Calculated properties

Calculations on Sr6Nb7O21 (space group R-3) with r2SCAN meta-GGA yield a density of 5.54 g/cm³, an energy relative to competing phases of 4 meV per atom, a cohesive energy (E_coh) of 6.52 eV atom⁻¹ and a Fermi-level density of states of 0.22 per eV per atom.
When Ti2PbC (P63/mmc) is measured, the density is 8.55 g/cm³ (theoretical density from lattice parameters). Calculations on Ti2PbC MAX phase with DFT (PBEsol) yield a density of 8.59 g/cm³, an energy relative to competing phases of -42 meV per atom and a Fermi-level density of states of 0.52 per eV per atom.
With r2SCAN meta-GGA, we obtain for YAu3Ga2 (space group Pnma) a density of 11.59 g/cm³, an energy relative to competing phases of 16 meV per atom, a cohesive energy (E_coh) of 3.92 eV atom⁻¹ and a Fermi-level density of states of 0.28 per eV per atom.
Calculations on Ca3VO6 (space group R-3) with r2SCAN meta-GGA yield a density of 3.31 g/cm³, an energy relative to competing phases of 196 meV per atom, a cohesive energy (E_coh) of 5.59 eV atom⁻¹ and a Fermi-level density of states of 0.70 per eV per atom.
Experiment gives FeO (cubic, Fm-3m) a density of 5700 kg/m³ (298 K). With r2SCAN+U, we obtain for FeO (space group C2/c) a density of 5.79 g/cm³ and an energy relative to competing phases of 10 meV per atom.
Calculations on SrIn2P2 (space group P63/mmc) with r2SCAN+rVV10 yield a density of 4.83 g/cm³, an energy relative to competing phases of -72 meV per atom and a cohesive energy (E_coh) of 3.65 eV atom⁻¹.
With DFT (PBEsol), we obtain for V3GaC2 (space group P63/mmc) a density of 6.42 g/cm³, an energy relative to competing phases of -1 meV per atom and a Fermi-level density of states of 0.55 per eV per atom.
Calculations on LaCoSi3 (space group I4mm) with r2SCAN meta-GGA yield a density of 5.60 g/cm³, an energy relative to competing phases of -5 meV per atom, a cohesive energy (E_coh) of 5.15 eV atom⁻¹ and a Fermi-level density of states of 0.37 per eV per atom.
Measurements on CuI (F-43m) find a density of 5.63 g/cm³ (298 K) and a cohesive energy of 2.65 eV per atom. Calculations on zinc-blende CuI with r2SCAN meta-GGA yield a density of 5.79 g/cm³, an energy relative to competing phases of 22 meV per atom and a cohesive energy (E_coh) of 2.77 eV atom⁻¹.
Experimentally, ZnO (Fm-3m) has a density of 6.91 g/cm³ (rock salt). Experimentally, ZnO (P63mc) has a cohesive energy of 3.78 eV per atom (heats of formation). Calculations on B1 ZnO with r2SCAN meta-GGA yield a density of 6.95 g/cm³ and a cohesive energy (E_coh) of 3.69 eV atom⁻¹.
Calculations on InV2O6 (space group C2/m) with r2SCAN meta-GGA yield a density of 5.05 g/cm³ and a cohesive energy (E_coh) of 5.56 eV atom⁻¹.
Calculations on SmNpO4 (space group R-3m) with r2SCAN meta-GGA yield a density of 9.50 g/cm³ and an energy relative to competing phases of -61 meV per atom.
With r2SCAN meta-GGA, we obtain for CsBa2Ga2F11 (space group I4/mmm) a density of 4.59 g/cm³ and a cohesive energy (E_coh) of 4.71 eV atom⁻¹.
Calculations on Sr2GeO4 (space group P-3m1) with r2SCAN meta-GGA yield a density of 4.31 g/cm³, an energy relative to competing phases of 126 meV per atom and a cohesive energy (E_coh) of 5.31 eV atom⁻¹.
With r2SCAN meta-GGA, we obtain for Na2AgF4 (space group P21/c) a density of 4.06 g/cm³, an energy relative to competing phases of -12 meV per atom and a cohesive energy (E_coh) of 3.49 eV atom⁻¹.
Calculations on Rb2KAlO3 (space group C2/m) with r2SCAN+rVV10 yield a density of 3.70 g/cm³ and a cohesive energy (E_coh) of 4.31 eV atom⁻¹.